Computed values

| Crystal | Symmetry | Case | Theory | Remark | Ionization energy [eV] |
|---|---|---|---|---|---|
| Ga₂BiSbO₈ | Cmmm | (010) face, film 10.0 angstroms in thickness | r2SCAN | - | 7.96 |
| KNaSmTaO₅ | P4/nmm | (100) face, film 5.7 angstroms in thickness | HSE06 | - | 5.95 |
| AlSiTe | R-3m | freestanding sheet, 1 layer thick | HISS+SOC | - | 5.55 |
| HgZnSeTe | Pmn21 | (100) surface, 8.5 Å film | HSE06 | - | 5.78 |
| AlP₃ | R-3m | (0001) face, film 9.1 angstroms in thickness | LDA | - | 5.69 |
| Sr₂TeBr₂ | P-3m1 | (11-20) face, film 9.5 angstroms in thickness | WC | - | 5.12 |
| copper niobate | P-1 | (100) face, film 3.6 angstroms in thickness | r2SCAN | not the ground state | 6.28 |
| LaBS₃ | P2₁/m | (100) face, film 20.1 angstroms in thickness | LAK | - | 5.91 |
| Li₂MgTiO₄ | I-4m2 | (100) face, film 8.1 angstroms in thickness | PBEsol | - | 5.82 |
| silicon carbide | - | P_Si in a sheet, P doping level: 6.25% | WC | - | 3.06 |
| CsRbO | R3m | (11-20) surface, 6.2 Å film | MGGAC | - | 2.17 |
| PbCd₂Se₃ | C2/c | (010) face, film 12.3 angstroms in thickness | TM | - | 4.80 |
| gadolinium niobate | C2/c | (010) face, film 11.0 angstroms in thickness | r2SCAN | - | 7.31 |
| CdZnTe₂ | Pmc2₁ | (110) face, film 3.8 angstroms in thickness | r2SCAN | - | 5.61 |
| ZrSnS4 | - | neutral Sn-on-Zr antisite in a sheet, 36-atom cell | r2SCAN | - | 7.02 |
| InGaSe₂ | Imm2 | freestanding sheet, 2 ML | LDA | - | 5.64 |
| Ga₂AlBAs₄ | Cm | (010) face, film 9.6 angstroms in thickness | r²SCAN+rVV10 | - | 5.24 |
| Ga₂BP₃ | P3m1 | (11-20) face, film 5.4 angstroms in thickness | HSE06 | - | 5.58 |
| Ga₃Al₂As₅ | I-4m2 | (100) face, film 6.0 angstroms in thickness | HSE03 | - | 5.48 |
| ZrPd₂O₆ | P-31m | (11-20) face, film 5.1 angstroms in thickness | HSE06 | - | 7.85 |
| mercury(II) iodide | I4₁/amd | freestanding sheet, 2 ML | LDA | - | 6.31 |
| Rb2AgAuH6 | I4/mmm | (100) surface, 8.7 Å film | PBEsol | - | 4.52 |
| AgGaP₂Se₆ | P-31c | freestanding sheet, 2 ML | rev-vdW-DF2 | - | 5.56 |
| Sc2SbBi | Pbcm | (010) surface, 7.2 Å film | r²SCAN+SOC | - | 4.61 |